Ag$_2$HgS$_4$Si (I$\bar{4}$2m, tetragonal) / r2SCAN meta-GGA / calculated E$_{gap}$: 0.79 eV
Ag$_5$Au (P4/mmm, tetragonal) / HSE06 hybrid DFT / calculated E$_{gap}$: 0.00 eV
Se$_2$SnZn (P6$_3$mc, hexagonal) / HSE06 hybrid DFT / calculated E$_{gap}$: 1.09 eV
Al$_3$InP$_2$Sb$_2$ (R3m, rhombohedral), +1.5% (0001) biaxial strain / mTASK / calculated E$_{gap}$: 1.54 eV
K$_2$Se (potassium selenide) (Fdd2, orthorhombic) / RS-DDH / calculated E$_{gap}$: 3.86 eV
AlC$_2$V (P3m1, trigonal) / HSE06 hybrid DFT (remark: doubtful: it relaxed to a cell whose proportions differ from the given one's by over 8%) / calculated E$_{gap}$: 0.62 eV
YScO$_3$ (yttrium scandate) (Imma, orthorhombic) / r²SCAN0 / calculated E$_{gap}$: 6.36 eV; vs expt.: YScO3 (phase not stated): band gap 5.8 eV (film, co-sputtered on Ge)
Fe3PbSi2 (P-6m2) / PBEsol+SOC / calculated E$_{gap}$: 0.00 eV